Simulation summary

r2SCAN on r2SCAN+rVV10 geometries run on isolated slab with 8 metal-atom layers built from bulk ferroelectric Pca21 Hf0.5Zr0.5O2 in the (100) orientation, alternating hafnium and zirconium planes, polar c axis, lattice relaxed in the film plane, areas taken as cut, both faces bare and named by the polarization as cut (remark: not checked against measurements) finished: energy of the crystal that it was cut from relative to the bulk monoclinic (P21/c) phase = 54.6 meV per cation
r2SCAN + a Boltzmann size-effect model run on fcc calcium [Fm-3m], (110)-oriented single crystal, current in the (110) plane at 90° to [1-10], completely diffuse boundary scattering at the surfaces (remark: not checked against measurements) finished: square-wire resistivity at 295 K (5 nm wide) = 39.3 μΩ cm, square-wire resistivity at 295 K (10 nm wide) = 22.4 μΩ cm, square-wire resistivity at 295 K (20 nm wide) = 13.9 μΩ cm